1. In6O12W (R-3), Cr dopant on an In site: r²SCAN with HSE06 band edges no-phonon line energy for hole trapping by the defect in charge state +1 1.86 eV
2. rubidium zirconium phosphate (R-3c), Rb self-interstitial, growth conditions most conducive to defect formation: r²SCAN with HSE06 band edges (remark: further charges may be stable) E_form at the VBM (q = 0) 2.36 eV
3. silver monofluorophosphate (C2/c), Cl dopant on an O site, at (0.15, 0.15, 0.11), Wyckoff 8f, defect E_form minimized over allowed chemical potentials: r²SCAN with HSE06 band edges E_form at the VBM (q = +1) 0.68 eV
4. Ag4CdGe2S7 (Cc): r2SCAN meta-GGA per-axis rms displacement of Ag atoms from equilibrium at 0 K 0.059 angstrom, per-axis rms displacement of Cd atoms from equilibrium at 0 K 0.049 angstrom, per-axis rms displacement of Ge atoms from equilibrium at 0 K 0.043 angstrom, per-axis rms displacement of S atoms from equilibrium at 0 K 0.055 angstrom
5. Y2IrSn6 (Cmmm): r2SCAN meta-GGA electric field gradient V_zz at Ir -3.97 ×10²¹ V/m², asymmetry parameter of the electric field gradient at Ir 0.28, unsigned quadrupole coupling constant (QCC) of Ir 78.4 MHz, highest Ir NQR frequency 39.7 MHz
6. Ba2AlSbSe5 (Cmc21): r²SCAN+rVV10 per-axis rms displacement of Ba atoms from equilibrium at 298 K 0.113 angstrom, per-axis rms displacement of Al atoms from equilibrium at 298 K 0.105 angstrom, per-axis rms displacement of Sb atoms from equilibrium at 298 K 0.130 angstrom, per-axis rms displacement of Se atoms from equilibrium at 298 K 0.114 angstrom
7. Ba3Sr2Au (Immm): r2SCAN meta-GGA nearest-neighbour bond length d(Ba–Au) 3.24 angstrom, nearest-neighbour bond length d(Ba–Sr) 4.38 angstrom
8. SbTi6Zn (Pm-3), 121Sb Mössbauer parameters: r2SCAN meta-GGA quadrupole coupling eQV_zz at the Sb site 0.23 mm/s, electric field gradient V_zz at Sb -0.53 ×10²¹ V/m², asymmetry parameter of the electric field gradient at Sb 0.80
9. Bi5Ir2O12 (C2/m): r2SCAN meta-GGA Fermi-level DOS including spin-orbit effects 0.28 per eV per atom
10. Hf2Pt4Sb4Zr (I-42m), C dopant on a Sb site, 4e site (0, 0, 0.27): DD-RSH-CAM transition level ε(+/0) measured from the VBM 0.23 eV, transition level ε(+/0) measured down from the CBM 1.06 eV, transition level ε(0/-) measured from the VBM 0.58 eV, transition level ε(0/-) measured down from the CBM 0.71 eV
11. AgAu4Zn8 (Pmm2): r2SCAN meta-GGA electric field gradient V_zz at Ag 2.92 ×10²¹ V/m²
12. HfIn2Pt9 (P4/mmm): r2SCAN meta-GGA electric field gradient V_zz at Hf -2.24 ×10²¹ V/m², unsigned quadrupole coupling constant (QCC) of Hf 182 MHz, highest Hf NQR frequency 39.0 MHz